DFT results

Formula	Space group	Case	Functional	Remark	Result
HfPd3Te7Se	P3m1	S substituting for Te (site 2 of 7), 1 in 21	r2SCAN+rVV10	-	density of states within about 0.4 eV of the Fermi energy 0.403 states/eV per atom
Ba4Br5Sb	No. 12	(110) surface, film thickness 9.5 Å	DFT-PBEsol	-	ionization energy 3.97 eV
MoSe3SnTe	No. 6	-	r2SCAN+rVV10	-	formation energy per atom -0.23 eV/atom
A15 IrNb3	-	zinc substituting for iridium, sublattice concentration 1/8	vdW-DF2	doubtful: it includes the strain energy of another functional's geometry	energy of substitution 1.45 eV
Nb-Ru-Ir compound Nb2RuIr9	No. 123	neutral vacant ruthenium site, 48-atom cell, μ_i = μ_i(pure element)	DFT-PBEsol	doubtful	formation energy 1.36 eV
calcium rhodium nickel silicide (CaRhNiSi2)	No. 119	(100) surface, film thickness 4.0 Å	DFT-PBEsol	-	density of states within about 0.2 eV of the Fermi energy 0.574 states/eV per atom
zinc titanium oxide (Zn2TiO4)	No. 74	gallium substituting for zinc (4-fold site), sublattice concentration 1/8	TASK	doubtful	cell spin magnetic moment 0.379 μB; largest atomic spin magnetic moment 0.304 μB
magnesium cadmium tin oxide (Mg3CdSn2O8)	No. 12	neutral vacant tin site, supercell size: 28 atoms	PBEsol+SOC	-	cell spin magnetic moment 3.996 μB; largest atomic spin magnetic moment 0.597 μB; maximum absolute m_orb over all atomic sites 0.016 μB
BaCdBiF	P4/nmm	-	DFT-HSE06	-	computed lowest direct bandgap 0.780 eV
AgS2SeY4	No. 10	neutral silver-on-selenium antisite defect, 32-atom cell, μ_i = μ_i(pure element)	r2SCAN+SOC	doubtful: it includes the strain energy of another functional's geometry	formation energy 3.76 eV
ISe2Tl5	No. 140	neutral vacant thallium site (6-fold site), 32-atom cell, μ_i = μ_i(pure element)	optB88-vdW	doubtful: it includes the strain energy of another functional's geometry	formation energy 1.11 eV
calcium ruthenium iron silicide (CaRuFeSi2)	No. 119	osmium substituting for iron, sublattice concentration 1/5	AM05	doubtful: it includes the strain energy of another functional's geometry	energy of substitution -0.13 eV
indium gallium aluminum arsenide (In2Ga2AlAs5)	No. 119	-	r2SCAN+SOC	doubtful: it includes the strain energy of another functional's geometry	formation energy per atom -0.45 eV/atom
TiSiO4	Cmmm	(010) surface, 12.6 Å film	DFT-HSE06	-	conduction band minimum below the vacuum level 6.15 eV
MgYAu2	P4/mmm	-	MS0	doubtful	density of states within about 0.2 eV of the Fermi energy 0.457 states/eV per atom; Fermi-surface average of v_F 7.356 10⁵ m/s
copper zirconium fluoride (CuZrF6)	No. 12	(001) surface, film thickness 12.4 Å	SCAN+rVV10	-	ionization energy 8.09 eV
MgTiCu4	F-43m	Zr substituting for Ti, 1 in 4	AM05	doubtful: it includes the strain energy of another functional's geometry	energy of substitution -0.53 eV
Au8In	C2/m	neutral H interstitial, 27-atom cell, In-rich	DFT-PBEsol	-	formation energy 0.76 eV
AgGaInNaTe4	No. 82	-	LMBJ	-	conduction-band effective mass 0.17 m₀
MnFe2Ni3	Amm2	(110) surface, 6.1 Å film	DFT-HSE06	-	density of states within about 0.2 eV of the Fermi energy 0.179 states/eV per atom; spin polarization P close to the Fermi level 8.14 %; largest atomic spin magnetic moment 4.092 μB
La3Co2Si2N3	I4/mmm	-	optPBE-vdW	doubtful: it includes the strain energy of another functional's geometry	formation energy per atom -1.21 eV/atom
Mg2HgZnS4	P3m1	(11-20) surface, 6.0 Å film	DFT-r2SCAN	-	conduction band minimum below the vacuum level 3.58 eV
lanthanum niobium carbide (LaNb26C27)	No. 225	-	DFT-r2SCAN	-	unit-cell parameter a 13.55 angstrom
Ni-Au-Bi compound Ni3AuBi8	No. 148	(0001) surface, film thickness 3.7 Å	WC	doubtful: it includes the strain energy of another functional's geometry	surface formation energy 0.56 J/m²